IrF$_6$ on Ir(211) with 11.0 preadsorbed F atoms per nm², in-plane cell area 1.09 nm² / rev-vdW-DF2 (remark: the layer rearranges into a higher form than its reference, and a lower one may exist) / shortest bond from adsorbate F to surface Ir 2.10 Å / longest Ir-F bond length within the adsorbate 2.00 Å